{"compound": "Ti(NMe2)4 adsorbed on bare CoSi2(111), ending in a Si-Co-Si trilayer", "system": "molecular adsorbate, areal density 0.91 nm⁻²", "method": "vdW-DF2", "shortest N_ads–Si_surf bond distance [Å]": 1.90}